Simulation summary

compound; space group; system; theory; result
intermetallic MoNi2Rh; No. 25; -; r2SCAN; "ρ 10.50 g/cm^3; signed distance to the hull of all other phases (positive above) 32 meV/atom; E_coh 5.20 eV/atom; D(EF) 0.69 per eV per atom"
Sc6As5Te; C2/m; -; r2SCAN; "elongation of the equilibrium morphology 1; flatness of the equilibrium crystal habit 1.004; fractional area of the dominant set of symmetry-equivalent faces on the Wulff polyhedron 67 %; surface energy weighted by Wulff facet area fractions 0.66 J/m2; formation energy of a 5 nm nanoparticle -1.441 eV/atom; sphericity of the Wulff shape 0.81"
intermetallic CaZn; No. 221; (110) surface plane; r²SCAN+rVV10; E_vac − EF 3.18 eV
scandium gallium sulfide Sc6GaS4; No. 63; -; PBEsol; bulk modulus B0 98 GPa
cadmium indium tin arsenide CdIn2SnAs4; No. 121; (110) surface plane; r²SCAN+rVV10; surface formation energy 0.69 J/m2
intermetallic Mg2PtCu3; No. 166; -; r2SCAN; magnetization M 0.00 Bohr magnetons per atom
gadolinium cobalt scandium oxide Gd7CoSc8O16; No. 166; -; HSE06; average volume per atom 17.0 A^3/atom
titanium silver carbide Ti4AgC3; No. 194; -; PBEsol; "G 88 GPa; tensile modulus 227 GPa"